DFT results

Within DLPNO-CCSD(T)/CBS//B3LYP-D4 plus ωB97M-V/SMD solvation, Si–C scission (cluster: Si(CH<sub>3</sub>)<sub>3</sub>-CH<sub>3</sub>, model for: low-k SiCOH, etchant: aq. F⁻) (direct reaction in 1 M etchant without forming an adduct, 3 extra explicit solvent waters) (remark: this method missed its lab check; B3LYP-D4 and ωB97M-V disagree, so the saddle may be misplaced) is found to have a Δ‡G at 25 °C (greatest increase from the reactants or any preceding local minimum) of 201.9 kJ mol⁻¹ and a per-bond log10 TST rate (rate in s⁻¹) for 1 M etchant at T = 25 °C of -22.6.